First-principles data

Q: What does a mean-field microkinetic model on r2SCAN+rVV10//rev-vdW-DF2 (worse than guessing on published processes) give for thermal ALD of Ru on Ru(0001) from Ru(acac)3, then O2, then H2 (doses: 10 Pa for 2 s then 100 Pa for 10 s then 100 Pa for 10 s, with 5 s purges, acac: acetylacetonate) (remark: this model missed its lab check; the model has no sink for the precursor's carbon, so any that stays limits growth; no growth of Ru, with solid RuO2 favoured; that may be false, as this functional puts deposition too far uphill)?
A: The net Ru growth per cycle (100 °C) is 0.00 atoms/nm².